{"formula": "CsNaMnCl4Br2", "sg": "I-4m2", "xc": "GGA-PBEsol", "maximum local spin moment [μB]": 2.830}
{"formula": "Ba3FeTa2O9", "sg": "P-3m1", "case": "biaxial ε_∥ = -1.5%, (0001) plane", "xc": "r2SCAN+rVV10", "maximum local spin moment [μB]": 3.678, "E_strain [meV atom⁻¹]": 6.297, "average in-plane stress (tensile positive) [GPa]": -5.124}
{"formula": "Mn2CrSiS6", "sg": "R3", "xc": "HISS", "maximum local spin moment [μB]": 4.410}
{"formula": "Rb2MoOCl5", "sg": "I4mm", "case": "biaxial ε_∥ = -1%, (110) plane", "xc": "mBJ", "maximum local spin moment [μB]": 0.943}
{"formula": "CuSnGeO5", "sg": "C2/c", "xc": "HSE06 hybrid DFT", "maximum local spin moment [μB]": 0.736}
{"formula": "ScMnF5", "sg": "C2/c", "xc": "HISS", "maximum local spin moment [μB]": 4.404}
{"formula": "K2NaUBr6", "sg": "Fm-3m", "xc": "PBEsol+U", "maximum local spin moment [μB]": 2.721}
{"formula": "VBAsO", "sg": "P4/nmm", "xc": "HSEsol", "maximum local spin moment [μB]": 2.328}
{"formula": "Cu4CoSn2S7", "sg": "C2", "xc": "WC", "remark": "not the ground state", "maximum local spin moment [μB]": 2.156}
{"formula": "BiCrCl6", "sg": "C2", "case": "parallel (FM) spin order", "xc": "SOGGA", "maximum local spin moment [μB]": 2.857}
{"formula": "ZnCoSe2", "sg": "P-4m2", "xc": "HSE06 hybrid DFT", "remark": "not the ground state", "maximum local spin moment [μB]": 2.589}
{"formula": "AgHoO2", "sg": "R-3m", "xc": "HSE06 hybrid DFT", "remark": "not the ground state", "maximum local spin moment [μB]": 3.953}
{"formula": "Fe5Ir", "sg": "Amm2", "xc": "DFT-LDA", "remark": "doubtful", "maximum local spin moment [μB]": 0.139}
{"formula": "V3Ru2Fe2", "sg": "C2/m", "case": "magnetic moments in a 120° spiral", "xc": "r2SCAN meta-GGA", "maximum local spin moment [μB]": 2.609}
{"formula": "MnRhCl6", "sg": "C2", "case": "spins parallel", "xc": "DFT-LDA", "maximum local spin moment [μB]": 3.655}
{"formula": "CrVO4", "sg": "C2/m", "xc": "HSE06 hybrid DFT", "maximum local spin moment [μB]": 2.501, "observed": "CrVO4 (Cmcm): ordered moment 2.1 μB (for Cr, 4.2 K)"}